Simulation summary

## SiO2 on Si0.75Ge0.25(110) strained to Si, Si dangling bond (backed by three Si, a centre of the Pb family) with added H near the interface, 1.0 Å into the Si0.75Ge0.25 from interface 1
HSE06 hybrid DFT results
remark: one site in one model; a lower structure may be missing; this method missed its lab check
energy of reaction for passivation, with the atomic chemical potential fixed by H2 molecules and EF at the centre of the Si0.75Ge0.25 band gap (negative if energy is released): -1.17 eV

## tetragonal BaPd2As2 in I4/mmm, #139
r2SCAN meta-GGA results
a: 4.528 Å
unit-cell parameter c: 20.694 Å
observed: a = 4.487, c = 20.635 Å (second tetragonal structure, I4/mmm, single crystal)

## amorphous In-Ga-Zn oxide (In:Ga:Zn = 1:2:1), O atom (bonded to 1 In, 2 Ga and 1 Zn; 2.81 Å from the defect) at interstitial H (charge -1; as H on metal; nearest metals Zn at 1.6 Å, In at 1.9 Å, Ga at 2.8 Å, In at 2.9 Å and In at 2.9 Å)
LAK on r²SCAN geometries results
remark: such values missed their lab check; a learned potential made the glass; usually not the lowest form at this charge; the sign means little, as η is near 1
nuclear quadrupole coupling constant C_Q of ¹⁷O: -2.26 MHz

## bare TiN(100), C atom (bonded to 2 H and C, and to Ti of the surface; one of 2 alike) of intact adsorbed C2H4, coverage 0.86 per nm²
r²SCAN+rVV10 results
bond distance R(C–H): 1.08 Å
C–C bond length: 1.34 Å
carbon–titanium bond distance to the surface: 2.70 Å
height relative to the topmost heavy atom of the surface before adsorption: 2.5 Å